DFT results

## WMoO6, sheet, +0.75% biaxial strain in its plane
RPBE results
remark: doubtful
work function: 7.7 eV

## PtPd2Ni5Si8 [Pm, #6], (100) plane strained biaxially by -3%
GGA-PBEsol results
DOS near E_F (about ±0.4 eV): 0.273 states/eV per atom
elastic strain energy: 21.98 meV atom⁻¹
mean biaxial stress (tension positive): -9.024 GPa

## ordered Hf0.5Zr0.5O2 [P-4m2, #115]
HSE06@PBE results
calculated band gap: 6.3 eV

## TaWCrC [P-6m2, #187]
rSCAN results
remark: doubtful: it includes the strain energy of another functional's geometry
energy relative to the P-3m1 ordering with 0% unlike pairs: -1.202 meV atom⁻¹

## AgBiO2 [R-3m, #166]
PET-MAD-S 1.6 (machine-learned potential) results
elastic stiffness constant C44: 5.76 GPa
Poisson's ratio from the Hill-averaged bulk and shear moduli: 0.413

## Sn3GeTe4 [Pm-3m]
PET-OMat-S (machine-learned potential) results
ΔE_f: -0.2 eV per atom

## CrRu3Si4 [R3, #146]
GGA-PBEsol results
volumetric mass density: 7.680 g/cm3
mean nearest-neighbour (NN) spacing: 2.360 Å
lattice constant a: 6.575 Å
unit cell dimension c: 8.101 Å
⟨d_NN⟩ (Ru site, 13-fold coordination): 2.668 Å

## silica [P6222, #180]
HSE06@PBE results
calculated band gap: 7.4 eV
experimental value: SiO2 (α-quartz, P3121): band gap 8.9 eV

## DyNi5Sn [P63/mmc]
GGA-PBE results
cell volume per atom: 14 Å³/atom

## L12 Pd3Fe [Pm-3m, #221]
r²SCAN results
magnetic moment per atom: 1.1 μB/atom
experimental value: saturation moment per atom 0.975 μB (Cu3Au type (L1_2))

## VSnO4 [Cmmm], +2.4% shear strain between [100] and [001]
AM05 results
magnetic moment per atom: 0.2 μB/atom

## spinel cobalt orthotitanate [Fd-3m, #227]
GGA-PBEsol results
magnetic moment per atom: 0.9 μB/atom